Computed values

- GaAl2N3 [Cmc21]: DFT (PBEsol) enthalpy of formation -1.22 eV/atom
- Sn2SiGeO8 [P1]: r2SCAN+D3(BJ)-ATM enthalpy of formation -1.91 eV/atom
- W3S4Se2 [Cm]: optB88-vdW enthalpy of formation -0.89 eV/atom
- NbW3Se3S5 [Pm]: rev-vdW-DF2 enthalpy of formation -0.74 eV/atom
- TaReSi4 [C2/m]: DFT (PBE) enthalpy of formation -0.38 eV/atom
- caesium silver antimony chloride double perovskite: DFT (r2SCAN) enthalpy of formation -1.51 eV/atom
- chalcopyrite lithium indium ditelluride: MACE-MPA-0 (machine-learned potential) enthalpy of formation -0.65 eV/atom
- NbTi3O8 [C2/m]: DFT (PBE) (remark: doubtful: it includes the strain energy of another functional's geometry) enthalpy of formation -2.88 eV/atom
- Co4Si3Ge [R3]: DFT (r2SCAN) enthalpy of formation -0.36 eV/atom
- MnFe3Ni2 [P4/mmm]: DFT (PBEsol) (remark: doubtful) enthalpy of formation -0.02 eV/atom
- BiPbP12 [P-1]: DFT (PBEsol) enthalpy of formation 0.14 eV/atom
- Zr5CN4 [C2/m]: PET-OMAD-S (machine-learned potential) enthalpy of formation -1.80 eV/atom